First-principles data

compound & symmetry & method & result \\
\hline
Y$_{2}$ScInS$_{6}$ & R3, No. 146 & r2SCAN meta-GGA & main Raman peak position 311 cm^-1; percentage contribution of the strongest mode to the total integrated Raman intensity 13; absolute Raman scattering efficiency of the strongest line 280 ×10⁻⁹ per cm per sr; Raman scattering efficiency integrated over the whole spectrum 2200 ×10⁻⁹ per cm per sr; ⟨ε$_{∞}$⟩ 6.56 \\
Ag$_{2}$CdSiTe$_{2}$Se$_{2}$ & C2, No. 5 & r²SCAN+rVV10 and r²SCAN & main Raman peak position 186 cm^-1; percentage contribution of the strongest mode to the total integrated Raman intensity 49; absolute Raman scattering efficiency of the strongest line 6400 ×10⁻⁹ per cm per sr; Raman scattering efficiency integrated over the whole spectrum 13000 ×10⁻⁹ per cm per sr; ⟨ε$_{∞}$⟩ 8.24 \\
Cu$_{2}$GaBSe$_{4}$ & I-4, No. 82 & r2SCAN meta-GGA & main Raman peak position 198 cm^-1; percentage contribution of the strongest mode to the total integrated Raman intensity 33; absolute Raman scattering efficiency of the strongest line 3700 ×10⁻⁹ per cm per sr; Raman scattering efficiency integrated over the whole spectrum 11000 ×10⁻⁹ per cm per sr; ⟨ε$_{∞}$⟩ 9.01 \\
potassium strontium carbonate fluoride & P-6m2, No. 187 & r2SCAN meta-GGA & main Raman peak position 104 cm^-1; percentage contribution of the strongest mode to the total integrated Raman intensity 76; absolute Raman scattering efficiency of the strongest line 110 ×10⁻⁹ per cm per sr; Raman scattering efficiency integrated over the whole spectrum 140 ×10⁻⁹ per cm per sr; ⟨ε$_{∞}$⟩ 2.25 \\
K2ZnP4O12 & Cc & r2SCAN meta-GGA & main Raman peak position 1157 cm^-1; percentage contribution of the strongest mode to the total integrated Raman intensity 24; absolute Raman scattering efficiency of the strongest line 38 ×10⁻⁹ per cm per sr; Raman scattering efficiency integrated over the whole spectrum 160 ×10⁻⁹ per cm per sr; ⟨ε$_{∞}$⟩ 2.44 \\
Cs$_{2}$Te$_{3}$ & Cmc2$_{1}$, No. 36 & r²SCAN+rVV10 and r²SCAN & main Raman peak position 151 cm^-1; percentage contribution of the strongest mode to the total integrated Raman intensity 47; absolute Raman scattering efficiency of the strongest line 140000 ×10⁻⁹ per cm per sr; Raman scattering efficiency integrated over the whole spectrum 310000 ×10⁻⁹ per cm per sr; ⟨ε$_{∞}$⟩ 7.49 \\
URu3B2 & P6/mmm & r2SCAN meta-GGA & main Raman peak position 587 cm^-1 \\
CdZn$_{3}$Se$_{4}$ & Amm2, No. 38 & r²SCAN+rVV10 and r²SCAN & main Raman peak position 163 cm^-1; percentage contribution of the strongest mode to the total integrated Raman intensity 37; absolute Raman scattering efficiency of the strongest line 60 ×10⁻⁹ per cm per sr; Raman scattering efficiency integrated over the whole spectrum 160 ×10⁻⁹ per cm per sr; ⟨ε$_{∞}$⟩ 6.47 \\
Mg$_{3}$Hg$_{2}$Se$_{5}$ & I-4m2, No. 119 & r²SCAN+rVV10 and r²SCAN & main Raman peak position 72 cm^-1; percentage contribution of the strongest mode to the total integrated Raman intensity 27; absolute Raman scattering efficiency of the strongest line 480 ×10⁻⁹ per cm per sr; Raman scattering efficiency integrated over the whole spectrum 1800 ×10⁻⁹ per cm per sr; ⟨ε$_{∞}$⟩ 6.31 \\
AgCN & R3m & r²SCAN+rVV10 and r²SCAN & main Raman peak position 2211 cm^-1; percentage contribution of the strongest mode to the total integrated Raman intensity 75; absolute Raman scattering efficiency of the strongest line 850 ×10⁻⁹ per cm per sr; Raman scattering efficiency integrated over the whole spectrum 1100 ×10⁻⁹ per cm per sr; ⟨ε$_{∞}$⟩ 3.61 \\
CaCu$_{2}$F$_{8}$ & I422, No. 97 & r2SCAN meta-GGA & main Raman peak position 580 cm^-1; percentage contribution of the strongest mode to the total integrated Raman intensity 48; absolute Raman scattering efficiency of the strongest line 450 ×10⁻⁹ per cm per sr; Raman scattering efficiency integrated over the whole spectrum 930 ×10⁻⁹ per cm per sr; ⟨ε$_{∞}$⟩ 2.64 \\
CuMgInTe$_{3}$ & Cm, No. 8 & r²SCAN+rVV10 and r²SCAN & main Raman peak position 140 cm^-1; percentage contribution of the strongest mode to the total integrated Raman intensity 34; absolute Raman scattering efficiency of the strongest line 6500 ×10⁻⁹ per cm per sr; Raman scattering efficiency integrated over the whole spectrum 19000 ×10⁻⁹ per cm per sr; ⟨ε$_{∞}$⟩ 8.46 \\
Ta$_{4}$Ir$_{5}$Sb$_{5}$ & I-4, No. 82 & r2SCAN meta-GGA & main Raman peak position 114 cm^-1; percentage contribution of the strongest mode to the total integrated Raman intensity 16; absolute Raman scattering efficiency of the strongest line 1100 ×10⁻⁹ per cm per sr; Raman scattering efficiency integrated over the whole spectrum 6800 ×10⁻⁹ per cm per sr; ⟨ε$_{∞}$⟩ 16.08 \\
CuAlGeTe4 & I-4 & r²SCAN+rVV10 and r²SCAN & main Raman peak position 132 cm^-1; percentage contribution of the strongest mode to the total integrated Raman intensity 45; absolute Raman scattering efficiency of the strongest line 71000 ×10⁻⁹ per cm per sr; Raman scattering efficiency integrated over the whole spectrum 160000 ×10⁻⁹ per cm per sr; ⟨ε$_{∞}$⟩ 11.94 \\
CsNa$_{2}$Cl$_{3}$·2H$_{2}$O & C2/c, No. 15 & r2SCAN meta-GGA & main Raman peak position 3551 cm^-1; percentage contribution of the strongest mode to the total integrated Raman intensity 31; absolute Raman scattering efficiency of the strongest line 40 ×10⁻⁹ per cm per sr; Raman scattering efficiency integrated over the whole spectrum 130 ×10⁻⁹ per cm per sr; ⟨ε$_{∞}$⟩ 2.39 \\
scheelite hafnium germanate & - & r2SCAN meta-GGA & main Raman peak position 800 cm^-1; percentage contribution of the strongest mode to the total integrated Raman intensity 29; absolute Raman scattering efficiency of the strongest line 120 ×10⁻⁹ per cm per sr; Raman scattering efficiency integrated over the whole spectrum 400 ×10⁻⁹ per cm per sr; ⟨ε$_{∞}$⟩ 4.34 \\
Ag$_{5}$(BF$_{4}$)F$_{4}$ & I-4, No. 82 & r2SCAN meta-GGA & main Raman peak position 212 cm^-1; percentage contribution of the strongest mode to the total integrated Raman intensity 25; absolute Raman scattering efficiency of the strongest line 38 ×10⁻⁹ per cm per sr; Raman scattering efficiency integrated over the whole spectrum 160 ×10⁻⁹ per cm per sr; ⟨ε$_{∞}$⟩ 3.05 \\
K$_{2}$Zn$_{2}$Si$_{8}$O$_{19}$ & C2, No. 5 & r2SCAN meta-GGA & main Raman peak position 468 cm^-1; percentage contribution of the strongest mode to the total integrated Raman intensity 14; absolute Raman scattering efficiency of the strongest line 10 ×10⁻⁹ per cm per sr; Raman scattering efficiency integrated over the whole spectrum 75 ×10⁻⁹ per cm per sr; ⟨ε$_{∞}$⟩ 2.48 \\
tetragonal magnesium orthotitanate & - & r2SCAN meta-GGA & main Raman peak position 729 cm^-1; percentage contribution of the strongest mode to the total integrated Raman intensity 22; absolute Raman scattering efficiency of the strongest line 110 ×10⁻⁹ per cm per sr; Raman scattering efficiency integrated over the whole spectrum 480 ×10⁻⁹ per cm per sr; ⟨ε$_{∞}$⟩ 3.79 \\
MgZn$_{2}$WN$_{4}$ & I-42m, No. 121 & r2SCAN meta-GGA & main Raman peak position 899 cm^-1; percentage contribution of the strongest mode to the total integrated Raman intensity 74; absolute Raman scattering efficiency of the strongest line 960 ×10⁻⁹ per cm per sr; Raman scattering efficiency integrated over the whole spectrum 1300 ×10⁻⁹ per cm per sr; ⟨ε$_{∞}$⟩ 5.86 \\
Mg$_{2}$TeS & P3m1, No. 156 & r²SCAN+rVV10 and r²SCAN & main Raman peak position 244 cm^-1; percentage contribution of the strongest mode to the total integrated Raman intensity 64; absolute Raman scattering efficiency of the strongest line 200 ×10⁻⁹ per cm per sr; Raman scattering efficiency integrated over the whole spectrum 310 ×10⁻⁹ per cm per sr; ⟨ε$_{∞}$⟩ 4.50 \\
luzonite Ga$_{3}$AlAs$_{4}$ & P-43m, No. 215 & r2SCAN meta-GGA & main Raman peak position 257 cm^-1; percentage contribution of the strongest mode to the total integrated Raman intensity 71; absolute Raman scattering efficiency of the strongest line 2300 ×10⁻⁹ per cm per sr; Raman scattering efficiency integrated over the whole spectrum 3300 ×10⁻⁹ per cm per sr; ⟨ε$_{∞}$⟩ 10.61 \\
BaAg2GeSeS3 & Cm & r²SCAN+rVV10 and r²SCAN & main Raman peak position 368 cm^-1; percentage contribution of the strongest mode to the total integrated Raman intensity 31; absolute Raman scattering efficiency of the strongest line 1500 ×10⁻⁹ per cm per sr; Raman scattering efficiency integrated over the whole spectrum 4800 ×10⁻⁹ per cm per sr; ⟨ε$_{∞}$⟩ 6.35 \\
cesium chlorate & R3m, No. 160 & r2SCAN meta-GGA & main Raman peak position 939 cm^-1; percentage contribution of the strongest mode to the total integrated Raman intensity 40; absolute Raman scattering efficiency of the strongest line 91 ×10⁻⁹ per cm per sr; Raman scattering efficiency integrated over the whole spectrum 230 ×10⁻⁹ per cm per sr; ⟨ε$_{∞}$⟩ 2.44 \\